Computed values

We ran GGA-PBEsol on L10 NiFe(101) surface (#123) (6.1 Å thick) and found that its electron work function is 5.0 eV. When CdSb$_{2}$(100) surface (#33) (17.0 Å thick) is calculated with r²SCAN, the calculated minimum vertical band gap is 1.196 eV. We ran SevenNet-0 (machine-learned potential) on a neutral Ba vacancy in BaO2 (Immm) (under -1.6% of biaxial strain in the (100) plane, 24-atom cell, O-rich) and found that its E$_{f}$ is -0.2 eV. Experiment gives bulk Ga2O3 (α, corundum, R-3c) a band gap of 5.1 eV. When alpha-Ga$_{2}$O$_{3}$(0001) surface (6.7 Å thick) is calculated with GGA-PBEsol, the calculated energy band gap is 3.1 eV. When ScBiO$_{3}$ (#161) is calculated with HSEsol, the calculated maximum bandgap in the neighbourhood of the Fermi energy is 4.205 eV and the calculated energy gap between occupied and unoccupied states is 4.205 eV. We ran GGA-PBEsol on trigonal Li$_{2}$ZrF$_{6}$(10$\bar{1}$0) surface (17.2 Å thick) and found that its valence band maximum below the vacuum level is 8.8 eV. When PtNiSi$_{2}$(010) surface (#26) (5.9 Å thick) is calculated with PET-OMAD-S (machine-learned potential), the surface energy per unit area is 2.2 J/m2. In the lab, SnO2 (P42/mnm) shows an ionisation energy of 8.6 eV. When the (100) surface of SnO2 (P42/nmc) (14.4 Å film) is calculated with r²SCAN, the valence band maximum below the vacuum level is 6.9 eV. When GeSi$_{3}$ (#156) is calculated with HSE (remark: doubtful: the step to a band edge, which was taken from another method's bands, may not hold here), the calculated maximum bandgap in the neighbourhood of the Fermi energy is 1.115 eV and the calculated energy gap between occupied and unoccupied states is 1.115 eV. When GaSe (phase not stated) is measured, the electron affinity is 3.35 eV. We ran PBE+D3(BJ) on a nanosheet of 2H β-GaSe (2-layer) and found that its E$_{vac}$ − E$_{CBM}$ is 4.0 eV. When the neutral point defect $\mathrm{Li_{i}}$ in Bi$_{2}$RuFeO$_{6}$ (#146) (supercell of 30 atoms) is calculated with GGA-PBE (remark: not the ground state), the maximum atomic displacement in the host lattice is 0.656 angstrom. When a nanosheet of GeSb$_{2}$Te$_{4}$ (#160) (1-layer-thick film) is calculated with r2SCAN+rVV10, the cleavage energy is 0.3 J/m2. When Al$_{2}$AsSb(11$\bar{2}$0) surface (#156) (4.2 Å thick) is calculated with GGA-PBEsol, the E$_{vac}$ − E$_{CBM}$ is 3.6 eV. We ran PBEsol+U on the neutral point defect $\mathrm{V_{Ni}}$ in a sheet of NiO$_{2}$ (-1.5% in-plane biaxial strain, 36-atom supercell) and found that its total spin magnetic moment of the cell is 4 Bohr magnetons and its largest single-site spin moment (m$_{max}$) is 0.641 Bohr magnetons. We ran PBE+D3(BJ) on the point defect $\mathrm{Pb_{Al}}$ in T2-MgAl$_{2}$C$_{2}$ (1 in every 12 substituted) and found that its calculated maximum bandgap in the neighbourhood of the Fermi energy is 1.034 eV and its calculated energy gap between occupied and unoccupied states is 0.000 eV. We ran GGA-PBE on CrN(11$\bar{2}$0) surface (#187) (4.0 Å thick) (remark: doubtful) and found that its N(E) within ~0.2 eV of E$_{F}$ is 0.920 states/eV per atom.